DFT results

formula, symmetry, system, functional, result
C40 TaSi2, P6422, "Sb_Ta defect, 16.7% Sb", r2SCAN meta-GGA, density of states within about 0.4 eV of the Fermi level 0.249 states/eV per atom
Hf6TiMoC6N2, Imm2, -, PET-OMat-S (machine-learned potential), bulk modulus 246 GPa
Ge5Si, C2/m, -, DFT (PBEsol), lowest optical phonon at the zone centre (negative if imaginary) 59.51 cm⁻¹
VAg2BaSeS3, P1, -, DFT (PBEsol), mean distance from Se to its 3 nearest neighbours 2.571 Å